DFT results

Formula	Space group	System	Method	Remark	Result
Ga₃Ni₃P₄Cl₄	Imm2	-	PBEsol	-	density of states within about 0.4 eV of the Fermi energy 0.319 states/eV per atom
Si₃C₂Ge	P3m1	-	r²SCAN	-	density of states within about 0.4 eV of the Fermi energy 0.160 states/eV per atom
WMo2VTe8	Pm	+2.4% biaxial strain in the (001) plane, other dimensions held	LDA	-	density of states within about 0.4 eV of the Fermi energy 0.409 states/eV per atom
W₂Mo₂SeTe₇	Pm	+6.75% shear strain between [010] and [001]	r2SCAN+rVV10	-	density of states within about 0.4 eV of the Fermi energy 0.252 states/eV per atom; ΔE vs. the undeformed cell 6.695 meV atom⁻¹; shearing stress 1.022 GPa
Pd3NiSi8	Cmmm	on the lattice of Co3NiSi8	LDA	-	density of states within about 0.4 eV of the Fermi energy 0.279 states/eV per atom
HgSTe4	Pmmn	-	PBEsol	doubtful	density of states within about 0.4 eV of the Fermi energy 0.632 states/eV per atom
Sn₂TiMo₂S₁₀	P3̄m1	-	LDA	-	density of states within about 0.4 eV of the Fermi energy 0.362 states/eV per atom
Ti₃TaSi₈	Cm	+3.6% uniaxial strain along [010], other dimensions held	PBEsol	-	density of states within about 0.4 eV of the Fermi energy 0.352 states/eV per atom; ΔE vs. the undeformed cell 17.19 meV atom⁻¹; uniaxial stress (tension positive) 10.30 GPa
Ta₆CN₂	P3̄1m	P-31m order with 67% unlike pairs	r²SCAN	-	density of states within about 0.4 eV of the Fermi energy 0.302 states/eV per atom; ΔE vs. P312 order 21.82 meV atom⁻¹
MgCo₆Si₆	P6/mmm	-	PBEsol	-	density of states within about 0.4 eV of the Fermi energy 0.474 states/eV per atom
NbSi5C6	P3m1	-	r²SCAN	-	density of states within about 0.4 eV of the Fermi energy 0.156 states/eV per atom
MnFePt2	Pmmm	+1.6% uniaxial strain along [010]	PBEsol	-	density of states within about 0.4 eV of the Fermi energy 0.675 states/eV per atom; highest spin moment of any atom 3.559 μ_B
W₂TiMoSe₈	Pmm2	at 1.5 GPa	PBE+D3(BJ)	-	density of states within about 0.4 eV of the Fermi energy 0.318 states/eV per atom
Bi₇AsTe₄	P3m1	on the lattice of Bi7AsSe4	WC	-	density of states within about 0.4 eV of the Fermi energy 0.400 states/eV per atom
Ta₃WC₄	C2/c	-0.8% uniaxial strain along [100]	LDA	-	density of states within about 0.4 eV of the Fermi energy 0.319 states/eV per atom; ΔE vs. the undeformed cell 1.119 meV atom⁻¹; uniaxial stress (tension positive) -4.259 GPa
Tl₆Sb₅Bi	P4̄m2	-3% uniaxial strain along [100]	PBE+D3(BJ)	-	density of states within about 0.4 eV of the Fermi energy 0.227 states/eV per atom
polydymite (Ni₃S₄)	-	-	PBEsol	-	density of states within about 0.4 eV of the Fermi energy 0.606 states/eV per atom
RbFe2O6	Fd-3m	on the lattice of RbOs2O6	PBEsol	-	density of states within about 0.4 eV of the Fermi energy 0.456 states/eV per atom; spin polarization near the Fermi level -55.27 %; highest spin moment of any atom 2.127 μ_B
NbTi₂MoS₈	P6̄m2	-	GFN1-xTB (tight binding)	-	density of states within about 0.4 eV of the Fermi energy 0.614 states/eV per atom
FePO4	Cmcm	-	PBE	doubtful: the average over energy may be far from the value at the Fermi level itself, and can even change the other way	density of states within about 0.4 eV of the Fermi energy 0.225 states/eV per atom; spin polarization near the Fermi level -16.04 %
LaIr3GeSi	P6/mmm	-4.5% biaxial strain in the (0001) plane	PBEsol	-	density of states within about 0.4 eV of the Fermi energy 0.356 states/eV per atom; ΔE vs. the undeformed cell 87.59 meV atom⁻¹; direction-averaged in-plane stress σ_ip (positive for tension) -19.41 GPa
TaW₃S₆Te₂	P6̄m2	+3% biaxial strain in the (0001) plane	LDA	doubtful	density of states within about 0.4 eV of the Fermi energy 0.254 states/eV per atom
murdochite-type Ni₆MnO₈	Fm3̄m	-1.5% uniaxial strain along [110]	PBE	not the ground state	density of states within about 0.4 eV of the Fermi energy 0.487 states/eV per atom; spin polarization near the Fermi level -13.23 %; highest spin moment of any atom 2.733 μ_B; ΔE vs. the undeformed cell 1.023 meV atom⁻¹; uniaxial stress (tension positive) -2.055 GPa
Au3InSn4	P-3m1	-2.25% biaxial strain in the (11-20) plane	LDA	-	density of states within about 0.4 eV of the Fermi energy 0.406 states/eV per atom; ΔE vs. the undeformed cell 4.818 meV atom⁻¹; direction-averaged in-plane stress σ_ip (positive for tension) -1.444 GPa